First-principles data

compound; symmetry; case; functional; remark; result
ordered MnSi0.5Ge1.5; Amm2; -; PBEsol; not the ground state; "density ρ 7.615 g/cm³; ⟨dNN⟩ 2.494 Å; lattice parameter a 4.487 Å; b 4.489 Å; length of lattice vector c 7.705 Å; mean Si–neighbor distance (10 nearest neighbors) 2.582 Å"
YGe3; Cmcm; -; PBEsol; -; V/N 20 Å³/atom
MnPt2Zn8 (010) surface; Immm; 10.5 Å film; r2SCAN+rVV10; not the ground state; vacuum work function 4.5 eV
Cd2HgS3; P1; Bi dopant on a Cd site (site 2 of 3), 1 in 12; r2SCAN+D4; doubtful: it includes the strain energy of another functional's geometry; ΔE_sub 2.4 eV